Simulation summary

Q: What does MACE-MPA-0+D3(BJ) (machine-learned potential) give for Sr2ZrTiO6 in P4/m (remark: doubtful: the cell and its end members may not have kept one structure)?
A: The energy of mixing from SrTiO3 and SrZrO3 in the P4/mbm structure is 25.31 meV/atom.